DFT results

Calculations on a neutral Cu vacancy in Cu2MgSnTe4 (I-42m) (Cu-rich) with r2SCAN+rVV10 yield a formation energy of 0.26 eV.
With r2SCAN, we obtain for a neutral Ta vacancy in Mg2InTaO6 (R3) (Ta-rich) a formation energy of 16.13 eV.
With r2SCAN, we obtain for the neutral V(Mo) defect in Mo5AlGe2 (No. 140) (Mo-rich growth conditions) a formation energy of 0.90 eV.
With HSE06, we obtain for the neutral V(Se) defect in CsAg3Se2 (No. 12) (Se-rich growth conditions) a formation energy of 1.93 eV.